{"formula": "film of Bi(0001) on C40-structured NbSi2(0001)", "xc": "r²SCAN+rVV10", "W_sep [J/m²]": 1.20, "W_ad (capped at 2γ_metal) [J/m²]": 0.62, "contact angle [°]": 0, "interfacial distance [Å]": 2.69}
{"formula": "RuSi(100) on BaSe(100)", "xc": "r²SCAN+rVV10", "W_sep [J/m²]": 1.58, "shortest interatomic distance across the interface [Å]": 2.54, "interface dipole barrier [eV]": 1.32}
{"formula": "Cs2O(0001) on Rb2PbCl6(111)", "xc": "r²SCAN+rVV10", "W_sep [J/m²]": 0.74, "shortest interatomic distance across the interface [Å]": 3.38, "interface dipole barrier [eV]": -4.25}
{"formula": "InTaO4(110) on Lu2O3(110)", "xc": "r²SCAN+rVV10", "W_sep [J/m²]": 2.79, "shortest interatomic distance across the interface [Å]": 1.98, "interface dipole barrier [eV]": 1.75}
{"formula": "P6/mmm La10Si8O3(10-10) on Fd-3m TiW(100) [bcc (100)]", "xc": "r²SCAN+rVV10", "W_sep [J/m²]": 3.16, "shortest interatomic distance across the interface [Å]": 2.50, "ΔΦ (La10Si8O3 relative to TiW) [eV]": -0.77}
{"formula": "SnO2(110) on In2Si2O7(010)", "xc": "r²SCAN+rVV10", "W_sep [J/m²]": 0.88, "shortest interatomic distance across the interface [Å]": 2.14, "interface dipole barrier [eV]": -0.73}
{"formula": "Pd7Se2(001) on AgAlSe2(101)", "xc": "r²SCAN+rVV10", "remark": "this method failed a lab check: work of separation", "W_sep [J/m²]": 1.36}
{"formula": "Fm-3m LaS(100) on F-43m SiC(110)", "xc": "r²SCAN+rVV10", "remark": "this method failed a lab check: work of separation", "W_sep [J/m²]": 1.79}
{"formula": "Pnma Nb2C(201) on Fdd2 Ba3P4(010)", "xc": "r²SCAN+rVV10", "remark": "this method failed a lab check: work of separation", "W_sep [J/m²]": 2.38}
{"formula": "TiAlN2(001) [rock salt (100)] on Pr(0001)", "xc": "r²SCAN+rVV10", "W_sep [J/m²]": 1.78, "shortest interatomic distance across the interface [Å]": 2.77, "ΔΦ (TiAlN2 relative to Pr) [eV]": -1.77}
{"formula": "Ta2C(0001) on MnPd(110)", "xc": "r²SCAN+rVV10", "W_sep [J/m²]": 4.52, "shortest interatomic distance across the interface [Å]": 2.68, "ΔΦ (Ta2C relative to MnPd) [eV]": 0.84}
{"formula": "hexagonal MoS2(0001) on PtP2(110)", "xc": "r²SCAN+rVV10", "W_sep [J/m²]": 0.33, "shortest interatomic distance across the interface [Å]": 2.25, "interface dipole barrier [eV]": -0.10}
{"formula": "InGaAs2(100) [zincblende (110)] on AlInAs2(112) [zincblende (110)], lattice match 4", "xc": "r²SCAN+rVV10", "W_sep [J/m²]": 1.60, "shortest interatomic distance across the interface [Å]": 2.46, "interface dipole potential step [eV]": 0.13}
{"formula": "Pm-3m HfIr3(110) on P-62m CaP(10-10)", "xc": "r²SCAN+rVV10", "remark": "this method failed a lab check: work of separation", "W_sep [J/m²]": 3.37}
{"formula": "InGa3N4(010) [wurtzite (11-20)] on AlN(10-10)", "xc": "r²SCAN+rVV10", "W_sep [J/m²]": 1.83, "shortest interatomic distance across the interface [Å]": 1.92, "interface dipole barrier [eV]": 0.09}
{"formula": "PbSe(111) on Rb2Se3(110)", "xc": "r²SCAN+rVV10", "W_sep [J/m²]": 0.43, "shortest interatomic distance across the interface [Å]": 3.00, "interface dipole barrier [eV]": 0.55}
{"formula": "tetragonal YSi2(001) on MoSe2(0001)", "xc": "r²SCAN+rVV10", "remark": "this method failed a lab check: work of separation", "W_sep [J/m²]": 0.35}
{"formula": "V3Sn(100) on TaSi2(10-11)", "xc": "r²SCAN+rVV10", "W_sep [J/m²]": 4.01, "shortest interatomic distance across the interface [Å]": 2.38, "ΔΦ (V3Sn relative to TaSi2) [eV]": -0.94}
{"formula": "film of Tl(0001) on zircon-structured YPO4(100)", "xc": "r²SCAN+rVV10", "remark": "this method failed a lab check: a work of adhesion's change between two substrates", "W_sep [J/m²]": 0.49, "W_ad (capped at 2γ_metal) [J/m²]": 0.49, "contact angle [°]": 88}
{"formula": "Ti3Se4(10-10) on MgSiN2(010)", "xc": "r²SCAN+rVV10", "remark": "this method failed a lab check: work of separation", "W_sep [J/m²]": 1.43}
{"formula": "Bi2Se3(0001) on RbLuS2(0001)", "xc": "r²SCAN+rVV10", "W_sep [J/m²]": 0.32, "shortest interatomic distance across the interface [Å]": 3.62, "interface dipole barrier [eV]": 2.76}
{"formula": "AlTi4N3(0001) on ZrC(100)", "xc": "r²SCAN+rVV10", "W_sep [J/m²]": 3.58, "shortest interatomic distance across the interface [Å]": 2.18, "ΔΦ (AlTi4N3 relative to ZrC) [eV]": 0.72}
{"formula": "R-3m Bi2GeTe4(0001) on Pnma BiF3(100)", "xc": "r²SCAN+rVV10", "W_sep [J/m²]": 0.34, "shortest interatomic distance across the interface [Å]": 3.27, "interface dipole barrier [eV]": -0.24}
{"formula": "Y3Ge4(001) on Li2S(111)", "xc": "r²SCAN+rVV10", "remark": "this method failed a lab check: work of separation", "W_sep [J/m²]": 0.74}
{"formula": "tetragonal PbTiO3(210) on BaO2(001)", "xc": "r²SCAN+rVV10", "W_sep [J/m²]": 1.13, "shortest interatomic distance across the interface [Å]": 1.90, "interface dipole barrier [eV]": 0.91}
{"formula": "film of AgMg(110) on β-YF3-structured YF3(111)", "xc": "r²SCAN+rVV10", "remark": "this method failed a lab check: a work of adhesion's change between two substrates", "W_sep [J/m²]": 0.78, "W_ad (capped at 2γ_metal) [J/m²]": 0.78, "contact angle [°]": 106}
{"formula": "Sr2SnS4(100) on PbSe(110)", "xc": "r²SCAN+rVV10", "W_sep [J/m²]": 0.60, "shortest interatomic distance across the interface [Å]": 2.87, "interface dipole barrier [eV]": -0.72}
{"formula": "CuRhO2(01-12) on FeAs2(101)", "xc": "r²SCAN+rVV10", "W_sep [J/m²]": 2.07, "shortest interatomic distance across the interface [Å]": 1.98, "interface dipole barrier [eV]": 0.01}
{"formula": "TmMg(100) on trigonal Si3N4(10-10)", "xc": "r²SCAN+rVV10", "remark": "this method failed a lab check: work of separation", "W_sep [J/m²]": 3.83}
{"formula": "ZrSiO4(110) on AgGaTe2(110)", "xc": "r²SCAN+rVV10", "W_sep [J/m²]": 0.40, "shortest interatomic distance across the interface [Å]": 1.97, "interface dipole barrier [eV]": -0.02}
{"formula": "InGaO3(11-20) on RuSe2(100)", "xc": "r²SCAN+rVV10", "W_sep [J/m²]": 0.96, "shortest interatomic distance across the interface [Å]": 2.20, "interface dipole barrier [eV]": 0.01}
{"formula": "SrAu2O4(110) on ZnSnP2(110)", "xc": "r²SCAN+rVV10", "W_sep [J/m²]": 1.94, "shortest interatomic distance across the interface [Å]": 1.54}